Calculated properties

freestanding ZrO$_2$ membrane with (100) faces and 8 cation layers, derived from the tetragonal P42/nmc polymorph, indexed with a = 3.6 Å, b = 3.6 Å, c = 5.2 Å, coverage of 1 HF per 37 Å² on each surface by r2SCAN on r2SCAN+rVV10 geometries (remark: not checked against measurements; sensitive to the arrangement of H) → absolute electrostatic potential energy difference between the vacuum regions on either side of the slab 0.00 eV